formula & symmetry & method & remark & heat of formation [eV atom⁻¹] & experiment \\
\hline
WTiN$_2$ & P3m1, No. 156 & SevenNet-l3i5 (machine-learned potential) & - & -0.78 & - \\
In2NP & R3m & PBE & - & 0.10 & - \\
Ti$_2$SrPbO$_6$ & P4/mmm, No. 123 & MACE-MPA-0 (machine-learned potential) & - & -2.87 & - \\
ScGa$_5$N$_6$ & Cm, No. 8 & AM05 & doubtful: it includes the strain energy of another functional's geometry & -0.68 & - \\
MoTa$_3$O$_6$ & R3, No. 146 & r2SCAN+rVV10 & doubtful: it includes the strain energy of another functional's geometry & -2.24 & - \\
La2FeVO6 & P4/mmm & PBE & - & -2.62 & - \\
Ge7Si & Amm2 & PBE & - & 0.01 & - \\
TiSiO$_4$ & F$\bar{4}$3m, No. 216 & PBEsol & - & -2.95 & - \\
SnCdO2 & P21/m & MACE-MPA-0+D3(BJ) (machine-learned potential) & - & -1.28 & - \\
δ-Ni$_3$Sb & - & PBE & doubtful: it includes the strain energy of another functional's geometry & -0.10 & formation enthalpy -75.3 kJ/mol (δ) \\
ZnSnO$_2$ & P4mm, No. 99 & LDA & doubtful: it includes the strain energy of another functional's geometry & -1.37 & - \\
CdTe$_5$ & Pmna, No. 53 & optB88-vdW & doubtful: it includes the strain energy of another functional's geometry & 0.14 & - \\
Mg4AsBr5 & P-62m & SevenNet-l3i5 (machine-learned potential) & - & -1.26 & - \\
Sn$_8$CoAu & C222, No. 21 & PBEsol & - & -0.12 & - \\
CaScGa8 & C2/m & optB88-vdW & doubtful: it includes the strain energy of another functional's geometry & -0.27 & - \\
CuTiAs & P6$_3$/mmc, No. 194 & vdW-DF & doubtful: it includes the strain energy of another functional's geometry & -0.19 & - \\
SiSe2 & Pa-3 & LDA & - & -0.08 & SiSe2 (phase not stated): formation enthalpy -177.6 kJ/mol, or -0.6136 eV/atom (single crystal, 298.15 K, fluorine combustion calorimetry) \\
ErFe2Al10 & Cmcm & PBE & - & -0.35 & - \\
ZrTi$_2$WN$_4$ & P2/m, No. 10 & PET-OMat-S (machine-learned potential) & - & -1.31 & - \\
MnAuSb & P4/nmm & r2SCAN & doubtful: it includes the strain energy of another functional's geometry & 0.13 & - \\
Ni$_3$Hf$_4$P$_8$ & P$\bar{4}$m2, No. 115 & PBE & - & -0.91 & - \\
Hg2Zn2S3Se & P3m1 & AM05 & - & -0.39 & - \\
Sc2Ge2Se5 & P-3m1 & PET-MAD-S 1.6 (machine-learned potential) & doubtful: it includes the strain energy of another functional's geometry & -1.11 & - \\
rock-salt CuCl & - & PBE & - & -0.24 & CuCl (zincblende, F-43m): formation enthalpy -134.7 kJ/mol (298 K) \\